WRhPt3Ni in Cmcm by TM -> density of states within about 0.4 eV of the Fermi level 1.067 states/eV per atom
YGaAl2 in P4/mmm by TASK -> density of states within about 0.4 eV of the Fermi level 0.280 states/eV per atom
AlTa₄B₁₀ in P6/mmm, hexagonal by PBEsol -> density of states within about 0.4 eV of the Fermi level 0.257 states/eV per atom, shear modulus (Hill average) 169.7 GPa, Young's modulus (Hill average) 421.6 GPa, elastic constant C11 606.8 GPa, elastic constant C12 95.84 GPa, elastic constant C13 163.3 GPa
GaCuV₂ in P2₁/m, monoclinic by vdW-DF2 -> density of states within about 0.4 eV of the Fermi level 0.808 states/eV per atom
half-Heusler SnPtMg, neutral Mg self-interstitial, 24 atoms/cell by r²SCAN -> density of states within about 0.4 eV of the Fermi level 0.384 states/eV per atom
Ge2SbSe3 in P-1 by HSE06 -> density of states within about 0.4 eV of the Fermi level 0.176 states/eV per atom
AmRbCO₅ in P6₃/mmc, hexagonal, neutral O vacancy (3-fold site), 48 atoms/cell by HSE06 (remark: doubtful) -> density of states within about 0.4 eV of the Fermi level 0.000 states/eV per atom
RuOsZr₈ in P1̄, triclinic by LDA -> density of states within about 0.4 eV of the Fermi level 1.116 states/eV per atom